First-principles data

In4SnTe7 in Pc, start: r²SCAN, carriers: electrons by G₀W₀@r2SCAN, with spin-orbit coupling where it matters, averaged at 300 K, over all directions => mean electron mass by G0W0 0.32 mₑ
LaTaO4 in Cmc21 by G₀W₀@r2SCAN, with spin-orbit coupling where it matters, averaged at 300 K, over all directions => mean electron mass by G0W0 1.76 mₑ
GaSbSe3 in Pnma by G₀W₀@r2SCAN, with spin-orbit coupling where it matters, averaged at 300 K, over all directions => mean electron mass by G0W0 0.526 mₑ
BaIn4Te7 in Pc, start: r²SCAN, carriers: electrons by G₀W₀@r2SCAN, with spin-orbit coupling where it matters, averaged at 300 K, over all directions => mean electron mass by G0W0 0.333 mₑ